DFT results

With PBEsol, we obtain for Sc$_{2}$ZrZnCu$_{2}$Al$_{3}$ (Amm2, no. 38) a Hill-averaged shear modulus G$_{H}$ of 55.83 GPa, a polycrystalline Young's modulus (Hill) of 142.8 GPa, a ν$_{VRH}$ of 0.279, a polycrystalline P-wave velocity of 6.003 km s⁻¹, a polycrystalline shear wave velocity of 3.325 km s⁻¹ and a Debye temperature Θ$_{D}$ from the average sound velocity of 432.2 K.

With PET-MAD-S 1.6 (machine-learned potential), we obtain for Ba$_{2}$Ca$_{4}$Sr$_{3}$Mg$_{3}$ (C2/m, no. 12) a Hill-averaged shear modulus G$_{H}$ of 8.30 GPa, a polycrystalline Young's modulus (Hill) of 21.05 GPa, a max. Γ phonon freq. (computed cell) of 172.3 cm⁻¹, a formation energy referenced to the P4/mmm phases of Ba$_{2}$SrMg and Ca$_{2}$SrMg of 13.69 meV atom⁻¹, a ν$_{VRH}$ of 0.268 and a polycrystalline P-wave velocity of 3.290 km s⁻¹.

With PET-OMAD-S (machine-learned potential), we obtain for LaTlSe$_{2}$ (P6$_{3}$/mmc, no. 194) a Hill-averaged shear modulus G$_{H}$ of 9.73 GPa, a polycrystalline Young's modulus (Hill) of 26.78 GPa, an elastic modulus C$_{11}$ of 50.39 GPa, an elastic modulus C$_{12}$ of 41.65 GPa, an elastic modulus C$_{13}$ of 26.78 GPa and an elastic modulus C$_{33}$ of 41.83 GPa.

With PET-OMAD-S (machine-learned potential), we obtain for K4Pb2S2TeSe (Pm) a Hill-averaged shear modulus G$_{H}$ of 5.51 GPa, a polycrystalline Young's modulus (Hill) of 14.34 GPa, a max. Γ phonon freq. (computed cell) of 283.1 cm⁻¹, a ν$_{VRH}$ of 0.300, a polycrystalline P-wave velocity of 2.261 km s⁻¹ and a polycrystalline shear wave velocity of 1.208 km s⁻¹.

With PET-OMAD-S (machine-learned potential), we obtain for Ga2AlN2As (Cm) a Hill-averaged shear modulus G$_{H}$ of 67.52 GPa, a polycrystalline Young's modulus (Hill) of 172.5 GPa, a ν$_{VRH}$ of 0.277, a Vickers hardness predicted by an empirical model of 10.20 GPa, a polycrystalline P-wave velocity of 6.420 km s⁻¹ and a polycrystalline shear wave velocity of 3.565 km s⁻¹.

Calculations on V4NbB4 (I4/m) with PET-OMat-S (machine-learned potential) yield a Hill-averaged shear modulus G$_{H}$ of 130.6 GPa, a polycrystalline Young's modulus (Hill) of 319.5 GPa, an elastic modulus C$_{11}$ of 444.8 GPa, an elastic modulus C$_{12}$ of 86.80 GPa, an elastic modulus C$_{13}$ of 46.96 GPa and an elastic modulus C$_{33}$ of 478.1 GPa.

With MACE-MPA-0 (machine-learned potential), we obtain for Fe$_{2}$MnCo$_{5}$Al$_{4}$ (I4/mmm, no. 139) a Hill-averaged shear modulus G$_{H}$ of 99.65 GPa, a polycrystalline Young's modulus (Hill) of 248.8 GPa, a max. Γ phonon freq. (computed cell) of 357.6 cm⁻¹, a formation energy referenced to the P4/mmm phases of FeCo$_{3}$Al$_{2}$ and FeMn$_{3}$Al$_{2}$ of 31.42 meV atom⁻¹, a ν$_{VRH}$ of 0.248 and a polycrystalline P-wave velocity of 6.710 km s⁻¹.

With PET-MAD-S 1.6 (machine-learned potential), we obtain for Sr$_{2}$TeH$_{2}$ (I4/mmm, no. 139) a Hill-averaged shear modulus G$_{H}$ of 26.44 GPa, a polycrystalline Young's modulus (Hill) of 64.13 GPa, an elastic modulus C$_{11}$ of 98.56 GPa, an elastic modulus C$_{12}$ of 7.49 GPa, an elastic modulus C$_{13}$ of 17.87 GPa and an elastic modulus C$_{33}$ of 57.63 GPa.

Calculations on Na$_{3}$TlI$_{4}$ (Cmmm, no. 65) with LDA yield a Hill-averaged shear modulus G$_{H}$ of 9.24 GPa, a polycrystalline Young's modulus (Hill) of 24.17 GPa, a ν$_{VRH}$ of 0.308, a polycrystalline P-wave velocity of 2.603 km s⁻¹, a polycrystalline shear wave velocity of 1.371 km s⁻¹ and a Debye temperature Θ$_{D}$ from the average sound velocity of 142.3 K.

With MACE-MPA-0 (machine-learned potential), we obtain for La$_{3}$NiAg$_{2}$ (P4/mmm, no. 123) a Hill-averaged shear modulus G$_{H}$ of 10.22 GPa, a polycrystalline Young's modulus (Hill) of 28.68 GPa, an elastic modulus C$_{11}$ of 68.13 GPa, an elastic modulus C$_{12}$ of 35.64 GPa, an elastic modulus C$_{13}$ of 41.38 GPa and an elastic modulus C$_{33}$ of 69.10 GPa.

Calculations on Ta$_{4}$WRu (P4/mmm, no. 123) with MACE-MPA-0 (machine-learned potential) yield a Hill-averaged shear modulus G$_{H}$ of 92.51 GPa, a polycrystalline Young's modulus (Hill) of 250.5 GPa, an elastic modulus C$_{11}$ of 426.4 GPa, an elastic modulus C$_{12}$ of 226.3 GPa, an elastic modulus C$_{13}$ of 212.1 GPa and an elastic modulus C$_{33}$ of 420.3 GPa.

With PET-MAD-S 1.6 (machine-learned potential), we obtain for CaMg2AsBi (P3m1) a Hill-averaged shear modulus G$_{H}$ of 27.80 GPa, a polycrystalline Young's modulus (Hill) of 68.53 GPa, an elastic modulus C$_{11}$ of 79.41 GPa, an elastic modulus C$_{12}$ of 31.35 GPa, an elastic modulus C$_{13}$ of 22.45 GPa and an elastic modulus C$_{33}$ of 74.05 GPa.

Calculations on Ti2AgAl3 (Cmmm) with PET-OMat-S (machine-learned potential) yield a Hill-averaged shear modulus G$_{H}$ of 57.99 GPa, a polycrystalline Young's modulus (Hill) of 146.7 GPa, a ν$_{VRH}$ of 0.265, a polycrystalline P-wave velocity of 6.117 km s⁻¹, a polycrystalline shear wave velocity of 3.460 km s⁻¹ and a Debye temperature Θ$_{D}$ from the average sound velocity of 452.2 K.

With PBEsol, we obtain for Cu$_{2}$CdSiSTe$_{2}$Se (Cm, no. 8) a Hill-averaged shear modulus G$_{H}$ of 24.07 GPa, a polycrystalline Young's modulus (Hill) of 64.13 GPa, a max. Γ phonon freq. (computed cell) of 428.2 cm⁻¹, a formation energy referenced to the Cm phases of Cu$_{2}$CdSiSTe$_{3}$ and Cu$_{2}$CdSiSSe$_{3}$ of 17.41 meV atom⁻¹, a ν$_{VRH}$ of 0.332 and a polycrystalline P-wave velocity of 4.145 km s⁻¹.

With r2SCAN, we obtain for HfSSe (Pnma, no. 62) a Hill-averaged shear modulus G$_{H}$ of 38.52 GPa, a polycrystalline Young's modulus (Hill) of 100.1 GPa, a ν$_{VRH}$ of 0.299, a polycrystalline P-wave velocity of 4.231 km s⁻¹ and a polycrystalline shear wave velocity of 2.265 km s⁻¹.

Calculations on Sc$_{4}$PdNi$_{2}$Cu (R$\bar{3}$m, no. 166) with MACE-MPA-0 (machine-learned potential) yield a Hill-averaged shear modulus G$_{H}$ of 41.18 GPa, a polycrystalline Young's modulus (Hill) of 108.4 GPa, an elastic modulus C$_{11}$ of 151.4 GPa, an elastic modulus C$_{12}$ of 70.07 GPa, an elastic modulus C$_{13}$ of 72.23 GPa and an elastic modulus C$_{33}$ of 150.3 GPa.